Task: estimate the DFT-HSE06 result for a vanadium atom occupying an Al lattice site in alpha-Al2O3 (neutral defect with 2 unpaired electrons).
Answer: distance from V to O (the 3 nearest O) 1.94 Å, stretching force constant between V and O (the 3 nearest O) 8.7 eV/Å², distance from V to O (the 4th to 6th nearest O) 2.03 Å and stretching force constant between V and O (the 4th to 6th nearest O) 5.5 eV/Å²

Q: What does LAK on r2SCAN geometries give for a Zn atom (bonded to 4 O; to 5 O without the defect; 2.26 Å from the defect) at an O vacancy holding two H (charge +2; as one H on metal and a hydroxyl; the missing O was bonded to 1 Ga and 3 Zn; nearest metals Ga at 1.7 Å, Zn at 2.3 Å, Zn at 2.8 Å, Zn at 3.0 Å and Zn at 3.4 Å) in gallium zinc oxide (amorphous, 1 Ga per 2 Zn) (remark: such values missed their lab check; a learned potential made the glass)?
A: The quadrupole coupling C_Q of ⁶⁷Zn is -28.4 MHz.

Task: estimate the PBEsol ΔSCF on HSE06 geometries result for a Hf atom (bonded to 6 O at 2.01 to 2.25 Å and 1 F at 2.20 Å; bonded to the added F; 0.2 Å into the amorphous HfO2 from the interface) at an O vacancy with added 2 F (charge +2; 1.5 Å into the amorphous HfO2 from the interface) in a stack of non-crystalline HfO2 layer over a non-crystalline InGa3Zn2O8 underlayer (remark: atoms' shifts narrowly missed their lab check; one small model of the interface; includes a wider rearrangement of the stack; the frozen core made Hf's shifts 21% too large in test molecules).
Answer: core-level Hf 4f binding-energy shift (relative to the same atom without the defect) 0.37 eV, initial-state part of the Hf 4f shift (relative to the same atom without the defect) 0.32 eV and final-state (screening) part of the Hf 4f shift (relative to the same atom without the defect) 0.05 eV

Task: estimate the DFT-PBEsol result for the band of the rock of CH3 bonded to Ga (the 2nd highest in wavenumber of 3 such; 2 modes per cell) at the reacting site after the step GaMe3 → GaMe2* + Me* on bare (111)-oriented Ir (slab model with a cell area of 1.0 nm²) (remark: such values missed their lab check in r2SCAN+rVV10; the product may have lower forms).
Answer: harmonic wavenumber (intensity-weighted mean) 668 cm-1

Task: estimate the LDA on r2SCAN+rVV10 geometries result for a free-standing (-111) film of 6 cation layers cut from monoclinic (P21/c) Hf0.5Zr0.5O2 (Hf and Zr in alternate planes, bare, doped with 1 Ta for Hf and 1 N for O per 44 Å² cell, dopants in the second cation layer) (remark: the same calculation in r2SCAN+rVV10 missed its lab check).
Answer: segregation energy from the film's middle (negative if favorable) -0.206 eV per Ta

Q: What does DFT-PBEsol give for the O–vacancy complex (O_i–V_Al) in Al4Ca in No. 139 (vacancy on the 4e Al site, in a hole beside the vacant site) (remark: not checked against measurements)?
A: The formation energy relative to that of O's most stable site (extreme Al-rich limit, where a native defect costs no energy) is 0.39 eV, the formation energy relative to that of O's most stable site (extreme Ca-rich limit, where a native defect costs no energy) is 0.14 eV and the formation energy relative to that of O's most stable site (chemical potentials midway between their two extremes) is 0.14 eV.

Q: What does DFT-r2SCAN give for an In atom (bonded to 5 O; 3.30 Å from the defect) at an O vacancy (charge 0; the missing O was bonded to 1 In, 1 Ga and 1 Zn; nearest metals Ga at 1.6 Å, In at 1.6 Å, Zn at 2.0 Å, In at 3.3 Å and Zn at 3.4 Å) in amorphous In-Ga-Zn oxide (In:Ga:Zn = 2:1:2) (remark: not checked against measurements; a learned potential made the glass; with the core hole its sign may differ)?
A: The initial-state In 1s binding-energy shift (relative to its element's mean in the defect-free film) is -0.13 eV and the initial-state In 1s binding-energy shift (relative to the same atom without the defect) is 0.07 eV.

Task: estimate the PW6B95-D3(BJ)//ωB97X-D3(BJ) result for the reactant-side complex (gas-phase ligand exchange, RhH2Cl + BH3 → RhH3 + BH2Cl) (spin multiplicity 1) (remark: not checked against measurements).
Answer: enthalpy at 298 K relative to the separated reactants -173.1 kJ/mol